DFT results

formula	space group	method	result
Y2CoPtSi4	Amm2	r²SCAN	3p orbital population per Si atom (occupied states) 2.9; occupied Si 3p band center relative to the Fermi level -3.87 eV
CaAgAu2	Pmmn	r²SCAN	formation energy -0.51 eV atom⁻¹
RbVF4·2H2O	C2/c	r2SCAN+U	1s orbital population per H atom (occupied states) 0.3; centre of gravity of the occupied H 1s states with respect to the top of the valence band -8.65 eV; 2p orbital population per F atom (occupied states) 5.7; centre of gravity of the occupied F 2p states with respect to the top of the valence band -4.47 eV
Y2FeCu	Amm2	r²SCAN	compression modulus 66 GPa
Cs4La3NpS8	R-3m	r2SCAN+rVV10	NN Np–S separation 2.86 Å; NN La–S separation 2.91 Å; NN Cs–S separation 3.51 Å
KBa2Ta3O10	P4/mmm	r²SCAN	electron effective mass 0.45 m_e
YAuSe2	Pc	r²SCAN	electron effective mass 0.27 m_e
K4BiIn3O8	R-3m	r²SCAN	r2SCAN Eg w/o SOC 1.95 eV